Calculated properties

Compound & Case & Theory & Remark & Reacting Zr···O separation at the transition state [Å] & Reacting N···Si separation at the transition state [Å] & Reacting Zr···N separation at the transition state [Å] & Reacting O···Si separation at the transition state [Å] \\
\hline
amorphous SiO$_{2}$ with 4.1 OH/nm² & reaction [C2H3O2]* + Zr(NMe2)4 → NMe2* + [C2H3O2]Zr(NMe2)3 (Zr(NMe2)4 = tetrakis(dimethylamido)zirconium) at a full inhibitor layer of acetic acid (bound by AcOH + OH* → C2H3O2* + H2O; 3.4 per nm²), less one molecule per cell,, lateral cell area: 1.45 nm² & r2SCAN+rVV10 & an unconfirmed saddle; one patch of a glass that a learned potential made; the slab has a lower form & 3.36 & 1.76 & 2.69 & 2.35 \\